First-principles data

Formula; Case; Functional; Remark; Result
Ti(cyclo[CCHCHCHCH])Cp adsorbed on Si-terminated C49-TiSi2(021) (axes a < c < b); -; rev-vdW-DF2; this method missed its lab check; formation energy (against Ti(s), CH4(g) and H2(g)) 8.07 eV
substitutional H on an O site in amorphous indium gallium oxide (In/Ga = 2/1); mean over sites, E_F = E_c, versus ½O₂ and ½H₂; HSE06; "a learned potential made the glass; not checked against measurements; some of its traps are shallow in r2SCAN, and may ionise in a larger cell"; formation energy (charge -1) 5.08 eV
(N₂)_i in a-InGaO (In:Ga = 3:1); at a site beside a void where it rests at charge 0 as an N2 molecule, with N bonded to In at 2.60 Å, and N bonded to In at 2.49 Å, Fermi level at the conduction band minimum, against N2 gas; DD-PBE0; "a learned potential made the glass; not checked against measurements; without dispersion; one site in one model"; formation energy (charge 0) 2.06 eV
atomic N adsorbed on Ir(111) precovered with 7.8 CH per nm²; 1.03 nm² cell; optB88-vdW//rev-vdW-DF2; the same calculation in rev-vdW-DF2 missed its lab check on clean surfaces; "formation energy (against NH3(g) and H2(g)) 1.21 eV; change in adsorption energy from the clean surface (positive if weaker) 0.70 eV"
RhI on Rh(111); -; rev-vdW-DF2; this method missed its lab check; formation energy (against Rh(s), HI(g) and H2(g)) -0.76 eV
Ru(c-CH₂CHCHCHCHCH)(CO)₃ adsorbate on the (10-15) facet of Ru; -; r2SCAN+rVV10//rev-vdW-DF2; the same calculation in rev-vdW-DF2 missed its lab check; formation energy (against Ru(s), CH4(g), H2O(g) and H2(g)) 8.33 eV
F at an interstitial site in amorphous InGaZnO₄ formed by cooling at 3 K/ps; fluoride site at q = -1, bond lengths F–Ga 2.07 Å and F–In 2.12 Å, E_F at the CBM, referenced to ½F₂; HSE06 (relaxed in HSE06); "a learned potential made the glass; not checked against measurements; one site in one model"; formation energy (charge -1) -3.12 eV
missing oxygen atom near the interface of o-Hf₀.₅Zr₀.₅O₂(100) on a-SiO₂; 3.0 Å into the amorphous SiO2 from interface 1, at a site bonded to 2 Si, Fermi level at the VBM of orthorhombic Hf0.5Zr0.5O2, against O2 molecules; HISS; "one site in one model; not checked against measurements"; "formation energy (charge +2) -0.17 eV; formation energy (charge +1) 3.33 eV; formation energy (charge 0) 5.83 eV"
nitrogen substituting for oxygen in amorphous indium gallium zinc oxide (In:Ga:Zn = 2:1:1); site-averaged (n = 3), defect anion environment 3 In + 1 Zn, E_F at the conduction band minimum, reference states ½N₂ and ½O₂; HSE06; "a learned potential made the glass; not checked against measurements, and a related check on crystals missed; a single hole may be bound too weakly"; formation energy (charge 0) 5.06 eV
interstitial O₂ molecule in amorphous In-Ga-Zn oxide (In:Ga:Zn = 5:1:6); E_F = E_CBM, with respect to O₂(g), site bordering a void, geometry at charge 0: spin-triplet O₂, both O atoms without metal bonds; HSE06 (relaxed in HSE06); "a learned potential made the glass; not checked against measurements, and a related check on crystals missed; without dispersion; one site in one model"; "formation energy (charge 0) 1.33 eV; formation energy (charge -1) 0.53 eV"
PF₂O on Co(0001); -; optB88-vdW//rev-vdW-DF2; the same calculation in rev-vdW-DF2 missed its lab check; formation energy (against H2O(g), PH3(g), HF(g) and H2(g)) -2.93 eV
near-interface V_Si in the Si(001)/SiO₂ system, interface model 3; on the Si side, 4.8 Å from interface 2, site with 4 Si nearest neighbors, Fermi level at the Si valence band maximum, Si reservoir; HISS; "one site in one model; a nearby site is lower; a lower state of another sort isn't counted; not checked against measurements"; formation energy (charge 0) 3.92 eV